First-principles data

We ran r²SCAN on Cd4Se3Te in Pmm2, #25 and found that its density is 5.57 g/cm3, its E_compound − E_competing phases is 9 meV/atom and its E_coh is 2.47 eV/atom.
When AgGa3N20O56 in P1, #1 is calculated with r2SCAN+rVV10, the density is 2.55 g/cm3, the E_compound − E_competing phases is 12 meV/atom and the E_coh is 3.74 eV/atom.
When AuMgYb in Pnma, #62 is calculated with r²SCAN, the density is 9.60 g/cm3, the E_compound − E_competing phases is -75 meV/atom, the E_coh is 3.12 eV/atom and the density of states at the Fermi level is 0.74 per eV per atom.
We ran r²SCAN on LuNiSi2 in Cmcm and found that its density is 7.81 g/cm3, its E_compound − E_competing phases is -36 meV/atom, its E_coh is 5.39 eV/atom and its density of states at the Fermi level is 0.31 per eV per atom.
When Mo3N2 in Immm, #71 is calculated with r²SCAN, the density is 9.44 g/cm3, the E_compound − E_competing phases is 68 meV/atom, the E_coh is 5.66 eV/atom and the density of states at the Fermi level is 0.42 per eV per atom.
We ran r²SCAN on KCa(CO3)F in P-6m2 and found that its density is 2.64 g/cm3, its E_compound − E_competing phases is 0 meV/atom and its E_coh is 5.47 eV/atom.
We ran r²SCAN on HfSSe2 in P2_1/m, #11 and found that its density is 6.60 g/cm3, its E_compound − E_competing phases is 6 meV/atom and its E_coh is 4.85 eV/atom.
When wurtsalt N2ZnZr in P3m1, #156 is calculated with r2SCAN+rVV10, the density is 6.29 g/cm3, the E_compound − E_competing phases is -53 meV/atom and the E_coh is 5.49 eV/atom.
We ran r2SCAN+rVV10 on As2Sc7Te2 in Imm2, #44 and found that its density is 4.97 g/cm3, its E_compound − E_competing phases is 52 meV/atom, its E_coh is 4.78 eV/atom and its density of states at the Fermi level is 0.50 per eV per atom.
We ran r2SCAN+rVV10 on BiHgP in P3m1, #156 and found that its density is 9.49 g/cm3, its E_compound − E_competing phases is 136 meV/atom, its E_coh is 2.14 eV/atom and its density of states at the Fermi level is 0.27 per eV per atom.
We ran r²SCAN on Ca12F12O11Se in P1, #1 and found that its density is 3.24 g/cm3, its E_compound − E_competing phases is 198 meV/atom and its E_coh is 5.05 eV/atom.
We ran r2SCAN+U on CaMnF5 in C2/c and found that its density is 3.11 g/cm3 and its E_compound − E_competing phases is -3 meV/atom.
We ran r²SCAN on Cs2I6O18Pt in R-3, #148 and found that its density is 5.43 g/cm3, its E_compound − E_competing phases is -13 meV/atom and its E_coh is 3.02 eV/atom.
We ran r2SCAN+rVV10 on O4PPr in P2_1/c, #14 and found that its density is 5.27 g/cm3 and its E_compound − E_competing phases is -255 meV/atom.
We ran r2SCAN+U on FeHgMg14O32Si8 in P-1, #2 and found that its density is 3.74 g/cm3 and its E_compound − E_competing phases is 36 meV/atom.
We ran r2SCAN+rVV10 on F6SiSr in R-3m, #166 and found that its density is 4.17 g/cm3, its E_compound − E_competing phases is -130 meV/atom and its E_coh is 5.34 eV/atom.
We ran r²SCAN on Bi3GaO6 in Cmc2_1, #36 and found that its density is 8.56 g/cm3, its E_compound − E_competing phases is 58 meV/atom and its E_coh is 4.11 eV/atom.
We ran r²SCAN on Rh3ScSn2 in P-3m1, #164 and found that its density is 9.79 g/cm3, its E_compound − E_competing phases is 60 meV/atom, its E_coh is 5.21 eV/atom and its density of states at the Fermi level is 0.63 per eV per atom.
When Zn4Si2O7(OH)2·H2O in Imm2, #44 is calculated with r2SCAN+rVV10, the density is 3.52 g/cm3, the E_compound − E_competing phases is 18 meV/atom and the E_coh is 4.59 eV/atom. Experiment gives it a density of 3.45 g/cm³ (hemimorphite, specific gravity).
We ran r²SCAN on Cs2HgPd2 in Immm, #71 and found that its density is 7.34 g/cm3, its E_compound − E_competing phases is 87 meV/atom, its E_coh is 2.13 eV/atom and its density of states at the Fermi level is 0.31 per eV per atom.
When GeSb2Te4 in R3m is calculated with vdW-DF-cx, the density is 6.47 g/cm3 and the E_compound − E_competing phases is 12 meV/atom. Experiment gives GeSb2Te4 (stable, layered, R-3m) a density of 6.467 g/cm³ (calculated from lattice parameters).
We ran r2SCAN+rVV10 on S3Ti in P2_1/m, #11 and found that its density is 3.22 g/cm3, its E_compound − E_competing phases is -25 meV/atom and its E_coh is 4.70 eV/atom. As measured, it has a density of 3.25 g/cm³ (x-ray).
When TlDyTe4 in P4/nbm is calculated with r²SCAN, the density is 7.20 g/cm3 and the E_compound − E_competing phases is 16 meV/atom.
We ran r2SCAN+rVV10 on Y2MgTe4 in Fd-3m and found that its density is 4.86 g/cm3, its E_compound − E_competing phases is 12 meV/atom and its E_coh is 4.42 eV/atom.